Calculated properties

compound & space group & method & remark & ΔH$_f$ [eV atom⁻¹] \\
\hline
HgZnSTe & P3m1 & r²SCAN+D3(BJ) & doubtful: it includes the strain energy of another functional's geometry & -0.40 \\
Cd$_5$SeTe$_4$ & I4/mmm & PBEsol & - & -0.29 \\
Cs4EuMg3F12 & R-3m & PBE+U & - & -3.56 \\
InSc$_4$Al$_2$N$_7$ & I4mm & PBE & - & -1.27 \\
In$_2$Ga$_3$Al$_3$N$_8$ & Cm & SevenNet-0 (machine-learned potential) & - & -0.65 \\
ScGa2AlN4 & Pm & LDA & doubtful: it includes the strain energy of another functional's geometry & -1.20 \\
InTlTeSe & Ima2 & PBEsol & - & -0.40 \\
ZrTiCl$_6$ & P-31m & LDA & doubtful: it includes the strain energy of another functional's geometry & -1.92 \\